We ran r2SCAN+D3(BJ) on Hf2SnTe6 (No. 12) and found that its ΔHf is -0.68 eV per atom.

We ran MACE-MPA-0 (machine-learned potential) on MnIr3Al2 (No. 123) (remark: not the ground state) and found that its ΔHf is -0.71 eV per atom.

When Co2In (No. 194) is calculated with DFT-r2SCAN, the ΔHf is 0.33 eV per atom.

We ran DFT-HSE06 on ZrNb3Se8 (No. 166) (remark: doubtful: it includes the strain energy of another functional's geometry) and found that its ΔHf is -1.06 eV per atom.